ScPdSi (P-6m2)
functional: PBEsol
atomic volume: 16.2 Å³/atom

luzonite (Cu$_{3}$AsS$_{4}$), silver dopant on an arsenic site, 1-in-4 replacement
functional: PBEsol
density of states N(E) averaged over approximately E$_{F}$ ± 0.4 eV: 0.443 states/eV per atom